rhombohedral NaSr₂Zr₄Zn₁₂ [R3m]; r²SCAN+rVV10; Wulff-shape surface energy Σγ_hkl A_hkl/ΣA_hkl 0.62 J/m2; area fraction of the dominant facet family in the Wulff shape 73 %; flatness of the crystal's equilibrium form 4.77; elongation of the Wulff shape 1; ECS sphericity 0.62; E_f of a 5 nm nanoparticle -0.143 eV atom⁻¹
TiTaFeCoAs2 [Pmn21]; r2SCAN meta-GGA; average volume per atom 14.8 Å3/atom
trigonal Dy₃CdO₂(BH₄)₂Br₃F₂ [P3]; r²SCAN+rVV10; density 5.62 g/cc; ΔE vs. competing phases 63 meV/atom
rhombohedral Ca₃GeSe₃S [R3m]; r²SCAN+rVV10; E_form -1.79 eV atom⁻¹
monoclinic Ba₂Pt₄CuSb₃ [C2]; r2SCAN meta-GGA; magnetic moment per atom 0.00 μB/atom
monoclinic MnC₄O₅N [C2/c], neutral oxygen vacancy, O-rich; r²SCAN+rVV10; formation enthalpy 3.42 eV
monoclinic Zn₂Ge₂AsP₃ [C2]; r2SCAN meta-GGA; average volume per atom 20.5 Å3/atom
WO2 [Pna21], (001) surface; r²SCAN+U (remark: may be polar); surface energy per unit area 1.77 J/m2
orthorhombic Cd₃WN₄ [Pmn2₁]; HSE06 hybrid DFT; average volume per atom 15.3 Å3/atom
monoclinic W₃TcAs₈ [C2/m]; r2SCAN meta-GGA; E_form -0.09 eV atom⁻¹
monoclinic Lu₅CdSc₅SiO₁₈ [Pc]; r2SCAN meta-GGA; shear modulus G 74 GPa; Young's modulus E 194 GPa
rhombohedral bismuth scandate (112̄0) [R3c]; r2SCAN meta-GGA (remark: perhaps lowered by a distortion); surface energy per unit area 1.09 J/m2